Computed values

Calculations on 1T-Gd2CCl2 with HSE06+D3(BJ) yield an effective mass of electrons of 0.38 m₀.
With EV93, we obtain for Sr4PbSnS6 [C2/m, monoclinic] (remark: doubtful) an effective mass of electrons of 0.26 m₀.
Calculations on C6H18Cr2N12 [R-3, rhombohedral] (under uniaxial strain of +1.6% in the [1-100] direction, other dimensions fixed) with rVV10 (remark: doubtful) yield an effective mass of electrons of 5.06 m₀.
Calculations on Pb2HfZrO6 [Fm-3m, cubic] (with the lattice vectors of Pb2HfTiO6) with AM05 yield an effective mass of electrons of 0.26 m₀.
Calculations on Sr10N4SeS3 [P1] (-2% biaxial strain in the (010) plane) with HSE06 hybrid DFT yield an effective mass of electrons of 0.31 m₀.
Calculations on Ba4SnGe3O12 [P1, triclinic] with r2SCAN meta-GGA yield an effective mass of electrons of 0.54 m₀.
With r2SCAN meta-GGA, we obtain for coesite (silicon dioxide) [C2/c, monoclinic] (ε_biax = -1% in the (100) plane) an effective mass of electrons of 0.47 m₀. In the lab, SiO2 (amorphous) shows an electron mass of 0.5 m_e (film, tunnelling effective mass, thermally grown thin oxide, Fowler-Nordheim tunnelling).
Calculations on Na3Ba3As2Bi [P-62m, hexagonal] (under 3 GPa pressure) with GLLB-SC yield an effective mass of electrons of 0.31 m₀.
Calculations on Ga4AlP2As3 [Imm2, orthorhombic] with DFT (PBEsol) yield an effective mass of electrons of 0.08 m₀.
With vdW-DF-cx, we obtain for AgIn2F7 [R-3m] (remark: doubtful: the gap is so narrow that the bands may be inverted) an effective mass of electrons of 0.42 m₀.
Calculations on Al8PAs3Sb4 [C2, monoclinic] ([010] axis strained uniaxially by -1.5%) with optB88-vdW yield an effective mass of electrons of 0.34 m₀.
Calculations on GaAlBAs3 [Cm, monoclinic] with SCAN (remark: doubtful) yield an effective mass of electrons of 0.28 m₀.
With rVV10, we obtain for C2N2Se [Cmce, orthorhombic] an effective mass of electrons of 1.26 m₀.
Calculations on C32H22CuN8O4S4 [P1] (at 4 GPa) with HSE06+D3(BJ) (remark: doubtful: the cell isn't fully relaxed) yield an effective mass of electrons of 2.42 m₀.
Calculations on AlCuSSe [C2/m, monoclinic] with r2SCAN meta-GGA (remark: doubtful) yield an effective mass of electrons of 0.43 m₀.
With DFT (PBEsol), we obtain for Ti3Ni3Ge2Si [Imm2, orthorhombic] (with the lattice vectors of Ti3Pt3Ge2Si) (remark: doubtful) an effective mass of electrons of 1.00 m₀.
With r²SCAN+D3(BJ), we obtain for CH3Cl3Sn [Pnma] (at 1 GPa) an effective mass of electrons of 0.71 m₀.
Calculations on magnesium metagermanate (MgGeO3) [Pbca, orthorhombic] (ε_biax = -2.25% in the (001) plane) with DFT-LDA yield an effective mass of electrons of 0.37 m₀.
Calculations on C20H17N3O3 [P1, triclinic] (under 1 GPa pressure) with rVV10 (remark: doubtful) yield an effective mass of electrons of 4.30 m₀.
With PBEsol+D3(BJ), we obtain for C10H14N4O3 [P-1, triclinic] (under 2 GPa pressure) an effective mass of electrons of 1.55 m₀.
Calculations on K4WO5 [I4, tetragonal] with r²SCAN-L yield an effective mass of electrons of 0.74 m₀.
With SCAN, we obtain for Al4B3P7 [Imm2, orthorhombic] (with the lattice vectors of Al4B3As7) (remark: doubtful) an effective mass of electrons of 0.35 m₀.
With r2SCAN meta-GGA, we obtain for CsNa2VO4 [I-42m, tetragonal] an effective mass of electrons of 1.84 m₀.
With HSE06 hybrid DFT, we obtain for InBN2 [R3m, rhombohedral] an effective mass of electrons of 0.24 m₀.
Calculations on CsKInBi [R3m, rhombohedral] (under 1 GPa pressure) with DFT (PBEsol) yield an effective mass of electrons of 0.42 m₀.
With HSE06+D3, we obtain for C14H12N2S4 [P-1, triclinic] (under 2 GPa pressure) (remark: doubtful) an effective mass of electrons of 1.80 m₀.
With DFT (PBEsol), we obtain for Li8AgAuBr6 [Immm, orthorhombic] an effective mass of electrons of 0.18 m₀.
With GLLB-SC, we obtain for β-beryllia ([100] axis strained uniaxially by -1%) an effective mass of electrons of 0.59 m₀.
With LAK, we obtain for As2SSe2 [R-3m, rhombohedral] ([11-20] axis strained uniaxially by -1.2%) (remark: doubtful) an effective mass of electrons of 0.23 m₀.
Calculations on Ag2CdSiSSe3 [Cm, monoclinic] with GAM yield an effective mass of electrons of 0.12 m₀.
With DFT (PBEsol), we obtain for LiScHf2O6 [R3, rhombohedral] (with the lattice vectors of LiScPb2O6) an effective mass of electrons of 1.82 m₀.
With HSE06+D3, we obtain for C5H4N2O2 [P21/m] an effective mass of electrons of 2.73 m₀.